{"formula": "Fe2CoNi", "sg": "Pmmm", "xc": "PW91", "theoretical band gap [eV]": 0.0}